Simulation summary

Compound & Space group & System & observed & Method & Remark & E$_{vac}$ − E$_{VBM}$ [eV] \\
\hline
akimotoite (MgSiO$_3$) & - & (0001) face, 4.6 Å film & - & DFT-PBE & - & 4.49 \\
wurtzite AlN & P63mc & (10-10) surface, 5.4 Å film & AlN (P63mc): ionisation energy = 9.5 eV (air-exposed epitaxial film, unchanged after sputter and anneal, synchrotron ARUPS) & SCAN & - & 5.93 \\
trigonal ordered SnSe$_{0.5}$S$_{1.5}$ & P$\bar{3}$m1, #164 & ultrathin sheet, 2 layers & - & PBE0@PBE & - & 7.31 \\
hexagonal BN & P$\bar{6}$m2, #187 & ultrathin sheet, 4 layers & - & DFT (LDA) & doubtful & 6.26 \\
rhombohedral ordered Sc$_{0.5}$Al$_{0.5}$N(11$\bar{2}$0) surface & R$\bar{3}$m, #166 & 9.2 Å film & - & SCAN & - & 3.94 \\
ZrTiSeS$_5$ & - & ultrathin sheet & - & HSEsol & doubtful & 6.31 \\
rhombohedral SnSb$_2$Te$_4$ & R$\bar{3}$m, #166 & ultrathin sheet, 1 layer & - & rev-vdW-DF2 & - & 5.08 \\
monoclinic ordered Sb$_2$Se$_{1.5}$Te$_{1.5}$ & P2/m, #10 & ultrathin sheet, 2 layers & - & DFT (LDA) & - & 5.01 \\
hexagonal GeO$_2$(0001) surface & - & 5.8 Å film & - & DFT-r2SCAN & - & 8.58 \\
trigonal Li$_3$Al$_2$GaO$_6$(10$\bar{1}$0) surface & P31m, #157 & 13.9 Å film & - & DFT-PBE & - & 5.85 \\
hexagonal Al$_2$CO(11$\bar{2}$0) surface & P$\bar{6}$m2, #187 & 6.9 Å film & - & HSE06@PBE & - & 5.88 \\
tetragonal TlGaSe$_2$(100) surface & I4/mcm, #140 & 11.7 Å film & - & HSE06@PBE & - & 5.85 \\
rhombohedral AuGaSTe(11$\bar{2}$0) surface & R3m, #160 & 4.3 Å film & - & DFT-PBE & - & 5.54 \\
orthorhombic ordered Sn$_{0.5}$Ge$_{0.5}$Se & Pmc2$_1$, #26 & ultrathin sheet, 2 layers & - & rev-vdW-DF2 & doubtful & 4.94 \\
rhombohedral ordered Mg$_{0.2}$Zn$_{0.8}$S(11$\bar{2}$0) surface & R3m, #160 & 5.8 Å film & - & DFT-PBEsol & - & 6.16 \\
orthorhombic ordered Sn$_{0.5}$Si$_{0.5}$O$_2$(010) surface & Cmmm, #65 & 9.8 Å film & - & DFT-PBE & - & 6.98 \\
monoclinic ordered Mg$_{0.6}$Zn$_{0.4}$O(100) surface & C2/m, #12 & 4.3 Å film & - & DFT-PBEsol & - & 4.20 \\
Al$_5$GaSe$_4$S$_2$ & - & ultrathin sheet & - & PBE0@PBE & doubtful & 6.94 \\
CsGaS$_2$-mC16(001) surface & C2/c, #15 & 11.0 Å film & - & vdW-DF-cx & - & 5.28 \\
BiSb3SeTe5 & Cm & sheet, 2 layers & - & PBE+D3 & - & 4.75 \\
In2SbI & P63mc & sheet, 2 layers & - & DFT-r2SCAN & doubtful & 4.23 \\
rock-salt ZnO & Fm-3m & (001) surface, 8.5 Å film & ZnO (P63mc): ionisation energy = 7.3 eV (n-type, depends on adsorbed gases) & WC & - & 5.21 \\
SrCa4S5 & R-3m & (11-20) surface, 4.0 Å film & - & DFT-PBEsol & - & 4.88 \\
rhombohedral ordered CsBr$_{0.5}$Cl$_{0.5}$(11$\bar{2}$0) surface & R$\bar{3}$m, #166 & 5.0 Å film & - & HSE06@PBE & - & 6.40 \\